Computed values

We ran DFT (r2SCAN) on the F–O complex (F_O–O_N) in sinoite (disilicon dinitride oxide) (charge 0) (remark: such values missed their lab check) and found that its ΔE_B(N 1s) w.r.t. perfect bulk (initial-state approx., 1 atom, 2.0 Å from defect center) is 0.04 eV, its ΔE_B(N 1s) w.r.t. perfect bulk (initial-state approx., 1 atom, 2.1 Å from defect center) is 0.13 eV, its ΔE_B(O 1s) w.r.t. perfect bulk (initial-state approx., 1 atom, 2.3 Å from defect center) is 0.61 eV, its ΔE_B(N 1s) w.r.t. perfect bulk (initial-state approx., 1 atom, 3.2 Å from defect center) is 0.05 eV, its ΔE_B(N 1s) w.r.t. perfect bulk (initial-state approx., 1 atom, 3.3 Å from defect center) is 0.12 eV and its ΔE_B(O 1s) w.r.t. perfect bulk (initial-state approx., 1 atom, 3.4 Å from defect center) is 0.15 eV.
When CFO(a) → CO(a) + F(a) on the Rh(211) facet is calculated with harmonic transition-state theory on optB88-vdW//rev-vdW-DF2 (remark: the same calculation in rev-vdW-DF2 missed its lab check on barriers; the saddle is mainly another motion than the bond's breaking), the log10 of the forward rate constant in s⁻¹ at 200 °C is 9.4, the log10 of the forward rate constant in s⁻¹ at 300 °C is 10.1, the log10 of the forward rate constant in s⁻¹ at 400 °C is 10.5 and the lg(k_rev/s⁻¹) at 300 °C, site-normalised, unit coverages is -1.3.